At the TASK level, tetragonal Ca4GeTe4S (I4) shows a hole effective mass mh* harmonically averaged over directions of 0.743 mₑ. At the r2SCAN+SOC level, Heusler InAu2Y shows an average DOS within approximately ±0.2 eV of the Fermi level of 0.381 states/eV per atom and an average band velocity magnitude at EF of 8.758 10⁵ m/s. At the LDA level, monoclinic Ga2S2Te(010) (Cc) (13.9 Å thick film) shows an electron affinity χ of 4.72 eV. According to HSEsol, rhombohedral CuNiF6(11-20) (R-3) (9.7 Å thick film) (remark: doubtful: the run may have ended in a false, metastable or unconverged electronic or spin state) has a net magnetic moment μ of 0.38 Bohr magnetons per atom. According to HSE06, an atomically thin sheet of monoclinic CdPb2O2I2 (C2/m) (number of layers: 2) has an electron affinity χ of 2.96 eV. According to HSE06, orthorhombic Ni2La2Ca(110) (Cmmm) (12.1 Å thick film) (remark: doubtful: it includes the strain energy of another functional's geometry) has a γ_surf of 0.84 J/m². According to LDA, a neutral vacant B site (site 2 of 6) in orthorhombic B8N3P4As (Pmm2) (64-atom cell, μi = μi(pure element)) (remark: doubtful: it includes the strain energy of another functional's geometry) has a defect formation energy of 2.17 eV. In the lab, MgO (Fm-3m) shows an electron affinity of 1.2 eV. At the PBEsol level, hexagonal MgO(11-20) (P63mc) (8.1 Å thick film) shows an electron affinity χ of 2.65 eV. According to PBEsol, a neutral Mn-on-Ti antisite defect in trigonal MnTi2Ba3O9 (P-3m1) (simulation box of 45 atoms) has a total magnetization of the cell of 12 μ_B and a highest spin magnetic moment among all atomic sites of 2.399 μ_B. At the PBEsol+DMFT level, C54 Al2Ru shows a maximum long-time d-shell magnetic moment in the paramagnetic phase of 0.040 μ_B and a largest equal-time local magnetic moment of any d shell of 1.405 μ_B. According to HISS, orthorhombic PbBa2F6 (Immm) has a computed minimum direct energy gap of 7.410 eV. According to r²SCAN, N-site O in tetragonal IrLaSiN (P4/nmm) (site fraction 1/8) has a substitutional energy of -2.57 eV. At the HSE06 level, monoclinic WTa5CN5 (Pm) shows an average DOS within approximately ±0.4 eV of the Fermi level of 0.110 states/eV per atom. According to SevenNet-l3i5 (machine-learned potential), orthorhombic Cu2Pd10ReTi3 (Pmmm) has a bulk modulus B of 172 GPa. At the LDA level, Ti-site Al in monoclinic TiHfS2Se2 (P2/m) (site fraction 1/4) shows an average DOS within approximately ±0.4 eV of the Fermi level of 0.223 states/eV per atom. According to PET-OMat-S (machine-learned potential), orthorhombic MnSc3C3(001) (Cmcm) (11.7 Å thick film) has a γ_surf of 1.27 J/m². According to r²SCAN, Bi substituting for Se in MgAgSe2O6 (C2/m) (1 in 6) (remark: doubtful: the average over energy may be far from the value at the Fermi level itself, and can even change the other way) has an average DOS within approximately ±0.4 eV of the Fermi level of 0.263 states/eV per atom. At the HSE12 level, Mg5Zn2In (Fmmm) shows an average DOS within approximately ±0.4 eV of the Fermi level of 0.314 states/eV per atom. At the HSEsol level, a neutral Mg-on-La antisite defect in tetragonal Cu2LaMg6 (P4/mmm) (simulation box of 72 atoms) shows an average DOS within approximately ±0.4 eV of the Fermi level of 0.426 states/eV per atom. According to AM05, monoclinic GaAl3TeSeS2 (Pm) has a hole effective mass mh* harmonically averaged over directions of 0.945 mₑ. According to SOGGA, monoclinic Ga3Y2LaN6 (C2) has a conduction-band effective mass of 0.62 mₑ. At the PBEsol+DMFT level, a neutral Ge-on-Cu antisite in CaCoCuGe2 (I-4m2) (25-atom cell) shows a maximum long-time d-shell magnetic moment in the paramagnetic phase of 0.423 μ_B and a largest equal-time local magnetic moment of any d shell of 1.418 μ_B. At the r2SCAN+SOC level, orthorhombic Pb6Pd2SrBa (Amm2) (remark: doubtful: it includes the strain energy of another functional's geometry) shows an E_mix (ref. SrPdPb3 and BaPdPb3, both I4mm) of 0.312 meV/atom. According to PBEsol+DMFT, O-site F (site 3 of 3) in rhombohedral InCuO3 (R3m) (site fraction 1/21) has a maximum long-time d-shell magnetic moment in the paramagnetic phase of 0.778 μ_B and a largest equal-time local magnetic moment of any d shell of 1.038 μ_B. At the WC level, monoclinic Ti2HfN3 (C2/m) shows a volume per atom of 10.2 Å^3/atom. According to LDA, a (100) film of TlHF2 (about 9 Å thick (on the ordered crystal's own axes), with Br for the outermost F) has an electron affinity χ of 4.95 eV. According to SevenNet-0 (machine-learned potential), a neutral Si self-interstitial in rhombohedral MoSiC2 (R3m) (28-atom cell, μi = μi(pure element)) has a defect formation energy of -0.40 eV. At the rev-vdW-DF2 level, a neutral Pt vacancy (next to 6 Se) in Pt2Se3 (C2/m) (30-atom cell, Se-rich) shows a defect formation energy of 2.00 eV. According to rigid-ion Morse (force field), orthorhombic Sr2SiO4 (Fddd) has a volume per atom of 15.6 Å^3/atom. According to HSE06, monoclinic Al2Zr3Hf3C2 (Cm) has a computed electronic band gap of 0.00 eV. At the r²SCAN level, Ni substituting for Ru in Nb5Mn4Ru (P4/mmm) (1 in 4) shows a cell parameter a of 3.063 angstrom, a c-axis lattice parameter of 15.41 angstrom, a mean dopant–neighbour distance over the 14 closest atoms of 2.865 angstrom and a per-atom volume change ΔV/V0 of -0.399 %. According to PBEsol, Mn2Fe4CoPd5 (Pmm2) (remark: not the ground state) has a volume per atom of 13.2 Å^3/atom.